Simulation summary

We ran r²SCAN on W diffusion along the Σ3 (111)[1-10] symmetric tilt grain boundary in bcc Mo (remark: this method missed its lab check) and found that its W–V pair migration energy along [1-10] (Mo sites) is 1.39 eV, its W–V pair migration energy along [11-2] (Mo sites) is 1.39 eV, its W interstitial(cy) migration barrier along [1-10] is 1.45 eV and its W interstitial(cy) migration barrier along [11-2] is 1.46 eV.